Simulation summary

Within PET-MAD-S 1.6 (machine-learned potential), Sc2Pt6B in Fm-3m (remark: doubtful: the cell is unstable against strain in DFT) is found to have a bulk modulus of 180 GPa.
Within AM05+SOC, TiCo2Ga in Fm-3m is found to have a density of states N(E) averaged over approximately EF ± 0.2 eV of 0.569 states/eV per atom, a maximum local spin moment of 0.546 μ_B and a maximum absolute site-resolved orbital moment m_orb of 0.015 μ_B.